Simulation summary

We ran r²SCAN, for the best-conducting or the mean polarisation on the La-Pd-Ga compound La₂Pd₅Ga₃ [No. 115] (remark: above a zero of ε1 at 3.87 eV that is too damped to count) and found that its lowest plasmon excitation energy (polarization-averaged or polarized along the best-conducting direction) is 10.96 eV. We ran r²SCAN, for the best-conducting or the mean polarisation on U2RuGa8 [P4/mmm] (remark: above a zero of ε1 at 0.78 eV that is too damped to count) and found that its lowest plasmon excitation energy (polarization-averaged or polarized along the best-conducting direction) is 14.79 eV. When lanthanum palladium copper silicide (LaPdCuSi₂) [No. 119] is calculated with r²SCAN, for the best-conducting or the mean polarisation (remark: above a zero of ε1 at 2.33 eV that is too damped to count), the lowest plasmon excitation energy (polarization-averaged or polarized along the best-conducting direction) is 14.34 eV. We ran r²SCAN+rVV10, for the best-conducting or the mean polarisation on parkerite-type Bi₂Ni₃Se₂ (remark: above a zero of ε1 at 1.55 eV that is too damped to count) and found that its lowest plasmon excitation energy (polarization-averaged or polarized along the best-conducting direction) is 18.58 eV. When yttrium tungsten oxide (Y₂W₂O₇) [No. 160] is calculated with r²SCAN, for the best-conducting or the mean polarisation (remark: above a zero of ε1 at 1.12 eV that is too damped to count), the lowest plasmon excitation energy (polarization-averaged or polarized along the best-conducting direction) is 14.23 eV. When HfTi3C4 [Pm-3m] is calculated with r²SCAN, for the best-conducting or the mean polarisation (remark: above a zero of ε1 at 0.89 eV that is too damped to count), the lowest plasmon excitation energy (polarization-averaged or polarized along the best-conducting direction) is 11.37 eV. When calcium yttrium oxide (CaY₂O₂) [No. 139] (wavelength: 1550, thickness: 10) is calculated with PBEsol, for the best-conducting or the mean polarisation, the lowest plasmon excitation energy (polarization-averaged or polarized along the best-conducting direction) is 2.43 eV. We ran r²SCAN, for the best-conducting or the mean polarisation on ruthenium oxide (RuO₂) [No. 136] and found that its lowest plasmon excitation energy (polarization-averaged or polarized along the best-conducting direction) is 2.29 eV. We ran r²SCAN, for the best-conducting or the mean polarisation on ZrNiGa [P-62m] (remark: above a zero of ε1 at 0.77 eV that is too damped to count) and found that its lowest plasmon excitation energy (polarization-averaged or polarized along the best-conducting direction) is 16.35 eV. When In₂Sb₂Te₅ [No. 164] is calculated with r²SCAN, for the best-conducting or the mean polarisation (remark: above a zero of ε1 at 0.72 eV that is too damped to count), the lowest plasmon excitation energy (polarization-averaged or polarized along the best-conducting direction) is 15.83 eV. When the Nb-Mn-Al compound Nb₂Mn₃Al [No. 194] (wavelength: 633, thickness: 10) is calculated with r²SCAN, for the best-conducting or the mean polarisation (remark: above a zero of ε1 at 0.12 eV that is too damped to count), the lowest plasmon excitation energy (polarization-averaged or polarized along the best-conducting direction) is 19.49 eV. We ran r²SCAN+rVV10, for the best-conducting or the mean polarisation on the Hf-Zn-Al compound HfZnAl₂ [No. 123] (remark: above a zero of ε1 at 1.24 eV that is too damped to count) and found that its lowest plasmon excitation energy (polarization-averaged or polarized along the best-conducting direction) is 16.45 eV.